First-principles data

formula; system; functional; remark; share of surface-reflected electrons that conserve k∥; probability of electron reflection into another band
Al-terminated θ-CuAl2(001) under a thin melt-quenched Al2O3 layer; layer coverage 49 nm⁻², mean over 2 configurations, surface supercell area 144 Å²; r²SCAN; "not checked against measurements; a learned potential made the layer"; 0.57; 0.41